Simulation summary

At the optB88-vdW//rev-vdW-DF2 level, the reaction TaH(Cp)* → Ta(Cp)* + H* on N-terminated ε-TaN(10-11) (remark: this method puts whole depositions too far uphill) shows a reaction energy with each species adsorbed separately of -0.04 eV.
According to r2SCAN+rVV10//rev-vdW-DF2, *SiClF2 → *SiF2 + *Cl on Mo3Si(110) (Si-terminated) (remark: not checked against measurements) has a reaction energy with each species adsorbed separately of 0.37 eV.
According to PBEsol on r2SCAN+rVV10 geometries, a zero-bias MIM junction of FE Hf0.5Zr0.5O2(001) (Pca2_1) with W(110) on both sides (8 cation planes thick, ordered alloy, bcc W strained to fit the film, single domain, polarization counted from cubic fluorite, with Si in place of all the outermost cations at its top interface, at the top electrode) (remark: the same calculation in r2SCAN+rVV10 missed its lab check; an interface reacted; includes any change in the interface's bonding) has an electron barrier with polarization pointing away from the electrode minus that with it pointing toward the electrode of 0.45 eV.
At the r2SCAN + T-matrix and Boltzmann transport level, substitutional Er on the Al site (Er_Al) in α-Al2O3 (R-3c) (neutral, 1e20 defects/cm³, averaged over directions) (remark: this method missed its lab check; may not be converged in the phonon mesh) shows a κ_L reduction at 300 K of 34 % and a 300 K thermal resistivity rise due to defects of 13 m K/kW.
According to RPBE on rescaled r2SCAN geometries, a free-standing 1.23 nm thick (111) film of CoSi2 (Fm-3m) (12 atomic layers, both faces Si-terminated and cut 0.77 Å above the next Co layer, with 8.2 F atoms/nm² adsorbed in an ordered layer on the top face, 300 K, current along [1-21]) (remark: not checked against measurements) has a ballistic conductance per width G/W at -0.2 eV relative to the Fermi level of 12.0 G₀/nm, a ballistic conductance per width G/W at -0.1 eV relative to the Fermi level of 12.1 G₀/nm, a ballistic conductance per width G/W at +0.1 eV relative to the Fermi level of 9.81 G₀/nm and a ballistic conductance per width G/W at +0.2 eV relative to the Fermi level of 8.48 G₀/nm.
According to LAK + Landauer transport, the Σ37 (750)[001] symmetric tilt grain boundary in bcc W (remark: the same calculation in r2SCAN missed its lab check) has a RA product of 1.71 fΩ m², a mean reflection coefficient for electrons of 55.2 % and a Landauer conductance per unit cross-sectional area of 0.3223 ×10¹⁵ S/m².
At the LAK on r2SCAN geometries level, InAs (F-43m) with 6.25% of the As atoms replaced by Ge (1.1×10²¹ cm⁻³) (periodic array of neutral dopants, at the undoped r2SCAN+rVV10 lattice, no spin-orbit coupling) (remark: not checked against measurements) shows an energy shift of the top of the valence band on doping, with the cores of the host atoms lined up of 0.206 eV, a spectral weight P_Km(k) of the valence band edge state of 91 %, an atom-projected weight of Ge at the valence band edge E_V of 11 %, a doping-induced conduction band edge shift (aligned at the host cores) of 0.145 eV, a CBM spectral weight of 98 % and a germanium character of the conduction band edge of 2.9 %.
According to HSE06 ΔSCF on r2SCAN geometries, an In atom (with a share of the trapped electrons; neighbours O at 2.09, 2.30 and 2.31 Å; nearest metal Zn at 2.66 Å; 1.48 Å from the defect) at an O vacancy (charge 0; the missing O was bonded to 2 In and 2 Zn; nearest metals In at 1.5 Å, Zn at 1.9 Å, In at 2.6 Å, Zn at 3.0 Å and Zn at 3.0 Å) in indium zinc oxide (amorphous, 1 In per 2 Zn) (remark: not checked against measurements; a learned potential made the glass) has an In 3d XPS binding energy shift vs. the mean over In atoms in the defect-free film of 0.13 eV.
According to DFT (PBEsol), the band of the bend of SiH bonded to Ge and two Si (mixed with the motion of the slab's own bonds; the lower in wavenumber of 2 such; one mode per cell) at the reacting site after the step SiH2* → SiH* + H* (bridging neighbouring atoms of two dimers in one row (Si and Ge)) on otherwise clean Si(001)-2×1 (2.4 nm² cell) (remark: not checked against measurements; the product may have lower forms) has an IR intensity per cell with the field normal to the surface of 0.0 km/mol.
At the r2SCAN meta-GGA level, rhombohedral (R3m) InGaZnO4 in which 6.25% of the Ga is replaced by Nb ([Nb] = 7.7×10²⁰ cm⁻³) (crystal with Ga and Zn in separate layers, periodic array of neutral dopants, at the undoped r2SCAN lattice, site symmetry m) (remark: not checked against measurements; another form is close in energy, and other methods may prefer it) shows an average Nb nearest-neighbor distance of 1.984 Å, a shortest distance from Nb to an atom in its first coordination shell of 1.886 Å, a d_max(Nb–NN) of 2.066 Å, a Nb off-center displacement of 0.09 Å, a total spin moment per impurity of 0.89 μB and a mean radius R_1 of the replaced atom's first coordination shell in the dopant-free host of 1.932 Å.
According to rev-vdW-DF2, AlHI_ad → AlH_ad + I_ad on Al-terminated γ-TiAl (110) (remark: this method puts whole depositions too far uphill) has a reaction energy with each species adsorbed separately of 0.08 eV.
According to B2GP-PLYP-D3(BJ)//ωB97X-D3(BJ), the gas-phase ion-pair formation e⁻ + MgCl(NHMe) → MgCl⁻ + NHMe⁺ (rearranged) + e⁻ (remark: not checked against measurements) has a thermodynamic threshold (T = 0 K) of 7.57 eV.